DFT results

the aqueous cleavage of the Si-Ge bond of SiH2(GeH3)-GeH3 (a cluster model of SiGe) by OH⁻, 1 further explicit water, etchant at 1 mol/L, an alternative to the lowest path found, direct path with no adduct by ωB97M-V/SMD//B3LYP-D4 (remark: this method missed its lab check; with so few waters the barrier may be far off; ωB97M-V's barriers for Ge and SiGe are far above those from measured etch rates) => Δ‡G at 25 °C (greatest increase from the reactants or any preceding local minimum) 43.3 kJ mol⁻¹
H2(ads) → 2 H(ads) on Mo(321) covered with 3.0 (CH3)3CN nm⁻², 1.67 nm² of surface per periodic cell by optB88-vdW//rev-vdW-DF2 (remark: not checked against measurements; the layer rearranges into a higher form than its reference, and a lower one may exist; an adsorbed state may be short-lived; it may split as it lands; the layer has a lower arrangement that the search missed; the search may have missed a lower arrangement of the layer) => ΔEr (each adsorbed species calculated separately) -1.52 eV
amorphous indium-gallium oxide (1:1 In:Ga), O atom (neighbours Ga at 1.88 Å (which has 4 O), In at 2.05 Å (4 O), In at 2.13 Å (5 O)), pristine structure from quench run 7, 1 eV line broadening, absolute energy scale set by the measured peak of ZnO by r2SCAN with a full core hole (remark: such values missed their lab check; a learned potential made the glass) => onset energy of the oxygen K-edge NEXAFS spectrum at the 0.25 Mb level 531.76 eV, O K-edge XAS centroid (528–548 eV) 538.32 eV, photon energy of the 1st of 2 absorption maxima at the oxygen K edge 533.6 eV, E_peak (O K-edge XAS, 2nd of 2 peaks) 538.2 eV
Cl-doped cubic ZnS (F-43m) with 3.12% of the S sites substituted (8.0×10²⁰ cm⁻³), periodic dopants in the neutral charge state, lattice vectors of the r2SCAN-relaxed undoped host, spin-orbit effects omitted by HSE06 on r2SCAN geometries (remark: this method missed its lab check; the sampled k-points may miss some valleys) => EF relative to the VB edge 4.289 eV, increase in the optical gap ΔEg,opt 1.033 eV, m*_opt (electrons) 0.431 m_e, bare free-carrier plasmon energy 1.60 eV
intermediate of the gas-phase silylation Ir(EtCp)(CO)2 + SiH4 → Ir(SiH3)(CO)2 + EtCpH, singlet, whose only reacting bonds are the old Ir-C and the new Ir-Si; EtCpH: 1-ethylcyclopentadiene by ωB97X-D3(BJ) => ΔS with respect to the free reactants at 298 K and 1 bar -143.0 J/(mol K), bond length d_Ir–H of the additional bond between the two reacting species 1.62 Å, Ir-H Mayer bond order (extra bond between the reactants) 0.79, net charge of the first reactant fragment from Hirshfeld population analysis 0.11 e
HfO4Zr in No. 7, F substitutional on O next to a La substitutional on Hf (FO–LaHf), polar orthorhombic phase, Hf and Zr in alternate (001) planes, charge +1, spin 1/2, on the O site with 1 Hf and 2 Zr at a mean 2.11 Å, about C1 symmetry, nucleus: O with 2 Hf at 2.03 to 2.15 Å and 1 Zr at 2.16 Å, 4.55 Å from the atom with the most spin by DD-PBE0 on HSE06 geometries (remark: a lower, rearranged state exists) => ¹⁷O isotropic hyperfine coupling constant -3.16 MHz, ¹⁷O anisotropic HFCC A_aniso (A∥ = A_iso + 2A_aniso) -3.94 MHz, ¹⁷O CQ 1.35 MHz, spin-up minus spin-down electron count in the atom's Voronoi cell 0.022 electrons
O vacancy with added H near the interface of orthorhombic Hf0.5Zr0.5O2(100) on amorphous SiO2, within orthorhombic-phase Hf0.5Zr0.5O2 at a distance of 1.8 Å from interface 2 by HISS (remark: one site in one model; the passivant doesn't stay bonded at the defect; its depth differs with its charge; not checked against measurements) => energy of the passivation reaction with H2 molecules (negative if exothermic), Fermi energy at mid-gap of o-phase Hf0.5Zr0.5O2 -1.16 eV
(-111) facet of monoclinic HfO2 hydroxylated to 2.3 terminal and 2.3 bridging OH sites per nm², band of the bend of OH bonded to Hf and Mo (mixed with the Hf-O stretch of OH bonded to Hf and Mo; the lower in wavenumber of 2 such; one mode per cell) at the reacting site after the step O-MoF5* + H2O → O-MoF4(OH)* + HF (earlier: MoF6 binds at O-H and loses F as HF), cell covering 1.3 square nanometres by DFT-PBEsol (remark: not checked against measurements; other bonds also changed, which the equation doesn't show; the product may have lower forms; less sure, as it couples to atoms that were held) => infrared intensity per cell for polarization perpendicular to the surface 0.1 km/mol
In dangling bond (backed by two P and one O) with added OH near the interface of HfO2 on In-terminated InP(001), 1.0 Å deep in InP, measured from interface 2, its cation-terminated (001) bottom face adjoining HfO2 by DFT-r2SCAN (remark: one site in one model; shallow levels aren't counted; a lower structure may be missing; the passivant also bonds to other atoms; its depth differs with its charge) => charge state with the lowest formation energy at every Fermi level in the InP gap 0.00 e
Li diffusion along the Σ5 (310)[001] symmetric tilt grain boundary in fcc Rh by DFT-r2SCAN (remark: this method missed its lab check) => migration barrier of the Li_Rh–V_Rh complex in the [001] direction 1.10 eV, migration barrier of the Li_Rh–V_Rh complex in the [1-30] direction 1.17 eV
A-La2O3, N substitutional on O next to a Sr substitutional on La (NO–SrLa), charge +3, spin 1/2, on the O site with 4 La at a mean 2.39 Å, about C1 symmetry, nucleus: O with 3 La at 2.36 to 2.40 Å and 1 Sr at 2.42 Å, 3.18 Å from the atom with the most spin by PBEsol on HSE06 geometries => ¹⁷O isotropic hyperfine coupling constant -1.08 MHz, ¹⁷O anisotropic HFCC A_aniso (A∥ = A_iso + 2A_aniso) -1.14 MHz, ¹⁷O CQ 0.69 MHz, spin-up minus spin-down electron count in the atom's Voronoi cell 0.007 electrons
t-HfO2:Ho (P42/nmc) with 6.25% Ho on the cation sublattice and 1.56% charge-compensating V_O on the O sublattice, relaxed lattice parameters and positions (zero stress), one Hf30Ho2O63 SQS, no configurational averaging by r2SCAN+rVV10 (remark: not checked against measurements) => short lattice constant of the pseudocubic cell 5.065 Å, length of the middle pseudocubic axis 5.073 Å, longest edge of the pseudocubic cell 5.152 Å
reaction Ni(tmeda)Cl2(g) → Ni(s) + tmeda(g) + Cl2(g), tmeda: tetramethylethylenediamine by optB88-vdW//rev-vdW-DF2 (remark: this method missed its lab check, putting depositions too far uphill) => ΔE_elec of reaction 2.51 eV, reaction free energy ΔG(T = 200 °C, pi = 1 bar for each gas) 1.56 eV, reaction free energy ΔG(T = 300 °C, pi = 1 bar for each gas) 1.39 eV, reaction free energy ΔG(T = 400 °C, pi = 1 bar for each gas) 1.22 eV
surface reaction cyclo[C(CH2)CCHCHCH]* -> cyclo[C(CH2)CCCHCH]* + H* on the (110) face of D0₂₃ ZrAl3, Al-terminated by harmonic transition-state theory on r2SCAN+rVV10//rev-vdW-DF2 (remark: the same calculation in rev-vdW-DF2 missed its lab check on barriers) => log10(k1/s⁻¹), forward step, T = 200 °C 1.3, log10(k1/s⁻¹), forward step, T = 300 °C 3.4, log10(k1/s⁻¹), forward step, T = 400 °C 4.8, log10 of the reverse rate constant in s⁻¹ at 300 °C, per site at unit coverages 0.3
H-saturated Si0.5Ge0.5(100)-(2×1) with one H per dimerized surface atom, band of the Hf-Si stretch of Si bonded to three Ge and Hf (mixed with the motion of the slab's own bonds; one mode per cell) at the reacting site after the step Si-H* + HfCl4 → Si-HfCl3* + HCl, cell covering 1.2 square nanometres by r2SCAN+rVV10 (remark: one random arrangement of the alloy; the product may have lower forms) => mean bond length ⟨r⟩ of the stretching bonds 2.638 Å, Cartesian interatomic force constant along the bond 7.6 eV/Å²
reaction Ru(MeCp)2* → Ru(cyclo[C(CH2)CHCHCHCH])(MeCp)* + H* on Ru(0001) precovered with 10.1 H per nm², 1.59 nm² of surface per periodic cell by RPBE//rev-vdW-DF2 (remark: the search may have missed a lower arrangement of the layer; the reactant is unbound in this method, so this means little) => activation energy (Ea) relative to the adsorbed reactant state 0.80 eV